First-principles data

crystal & symmetry & system & method & remark & top optical phonon [cm⁻¹] \\
\hline
In$_2$Ga$_3$P$_4$Sb & R3m & under biaxial strain of -1.6% in the (0001) plane & r2SCAN & without LO-TO splitting & 375 \\
K3MgCdBiO6 & C2 & - & HSE06 & without LO-TO splitting & 549 \\
SrLaAuIn & F$\bar{4}$3m & - & PET-MAD-S 1.6 (machine-learned potential) & without LO-TO splitting & 132 \\
NaIn3P2Te2 & P-4m2 & -1% biaxial strain in the (001) plane & CHGNet 0.3.0+D3(BJ) (machine-learned potential) & without LO-TO splitting & 270 \\
ScInGaAl & Pmmm & - & SevenNet-l3i5 (machine-learned potential) & without LO-TO splitting & 217 \\
Mg$_2$Hg$_3$Se$_3$Te$_2$ & R3m & under biaxial strain of -3% in the (0001) plane & PET-OMAD-S+D3(BJ) (machine-learned potential) & without LO-TO splitting & 325 \\
hexagonal Mn3Sn & P63/mmc & - & PBEsol & without LO-TO splitting & 289 \\
Bi2ScAlO6 & R3 & +1.5% biaxial strain in the (0001) plane & r2SCAN+D3(BJ) & without LO-TO splitting & 702 \\
Al$_5$P$_2$AsN$_2$ & I$\bar{4}$m2 & pressurized to 1.5 GPa & r2SCAN & without LO-TO splitting & 609 \\
LiSr2AgO4 & P4/mmm & +3% uniaxial strain along [001] & MACE-MPA-0+D3(BJ) (machine-learned potential) & without LO-TO splitting & 551 \\
Cd4S2SeTe & R3m & +1.5% uniaxial strain along [1-100] & BEEF-vdW & without LO-TO splitting & 267 \\
Ta3Mo2WB6 & C2 & - & r2SCAN & without LO-TO splitting & 689 \\
TaNbSSe3 & P3m1 & - & r2SCAN+D3(BJ) & without LO-TO splitting & 363 \\
D022 NbPd$_3$ & I4/mmm & under biaxial strain of -1% in the (110) plane & r2SCAN & without LO-TO splitting & 221 \\
Cs2KCuF6 & Fm-3m & -2.4% biaxial strain in the (111) plane, other dimensions held & HSE12 & without LO-TO splitting & 527 \\
AuCu$_3$Li$_4$ & P4/mmm & - & PBEsol & without LO-TO splitting & 469 \\
Te$_4$Sb$_3$AsI$_4$ & Cm & - & HSE06+D3(BJ) & without LO-TO splitting & 205 \\
Mg$_3$Cd$_3$Se$_5$Te & P3m1 & -0.8% uniaxial deformation along [0001] & MACE-MPA-0 (machine-learned potential) & without LO-TO splitting & 286 \\
SnGe6Si & P3m1 & at 1.5 GPa & N12 & without LO-TO splitting & 370 \\
Ba$_2$Ag$_5$BiSe$_5$S & Cm & - & PBEsol & without LO-TO splitting & 232 \\
Cu$_3$NiAl$_8$ & Pm$\bar{3}$m & in the NiPt$_3$Al$_8$ lattice & PET-OMat-S (machine-learned potential) & without LO-TO splitting & 280 \\
NaBiSe2 & R-3m & on the lattice of NaErSe2 & PET-OMat-S (machine-learned potential) & without LO-TO splitting & 177 \\
Ga$_3$AlSbAs$_3$ & Pm & - & r2SCAN & without LO-TO splitting & 339 \\
Hf$_3$TiC$_4$ & I4/mmm & - & PBEsol & without LO-TO splitting & 671 \\